{"compound": "Zr2Zn2InGa", "space_group": "P-6m2, #187", "method": "r2SCAN meta-GGA", "formation energy [eV per atom]": -0.4}
{"compound": "HfZr2O", "space_group": "Pnna, #52", "method": "r2SCAN meta-GGA", "formation energy [eV per atom]": -1.5}
{"compound": "Pt4CuZn3", "space_group": "I4/mmm, #139", "method": "r2SCAN meta-GGA", "formation energy [eV per atom]": -0.5}
{"compound": "ScPtAlSi", "space_group": "C2/m, #12", "method": "r2SCAN meta-GGA", "formation energy [eV per atom]": -1.0}
{"compound": "LiMn(HPO4)2", "space_group": "P21212, #18", "method": "r2SCAN+U", "formation energy [eV per atom]": -2.2}
{"compound": "Cs3RuO3", "space_group": "Cmcm, #63", "method": "r2SCAN+rVV10", "formation energy [eV per atom]": -1.4}
{"compound": "NiMoO(PO4)2", "space_group": "Pnma, #62", "method": "r2SCAN+U", "formation energy [eV per atom]": -2.1}
{"compound": "CoIrZn6", "space_group": "Pmm2", "method": "r2SCAN meta-GGA", "formation energy [eV per atom]": -0.1}
{"compound": "C8H10K2N2Zn", "space_group": "C2/c", "method": "r2SCAN+rVV10", "formation energy [eV per atom]": 0.1}
{"compound": "ZrCuP", "space_group": "P-6m2, #187", "method": "r2SCAN meta-GGA", "formation energy [eV per atom]": -1.0}
{"compound": "Cs2LiYBr6", "space_group": "R-3m, #166", "method": "r2SCAN+rVV10", "formation energy [eV per atom]": -2.1}
{"compound": "ZnRh3O6", "space_group": "Cmmm, #65", "method": "r2SCAN meta-GGA", "formation energy [eV per atom]": -1.0}
{"compound": "BaAg2F4", "space_group": "I41/a, #88", "method": "r2SCAN meta-GGA", "formation energy [eV per atom]": -2.4}
{"compound": "MoRh6Zn", "space_group": "P4/mmm", "method": "r2SCAN meta-GGA", "formation energy [eV per atom]": -0.2}
{"compound": "Ra2CdWO6", "space_group": "Fm-3m, #225", "method": "r2SCAN meta-GGA", "formation energy [eV per atom]": -2.6}
{"compound": "Ca12Ag6Al", "space_group": "Im-3", "method": "r2SCAN meta-GGA", "formation energy [eV per atom]": -0.2}